[r2SCAN+D3(BJ)] C7H7IN2S (P-1), at 2 GPa: calculated band gap = 3.15 eV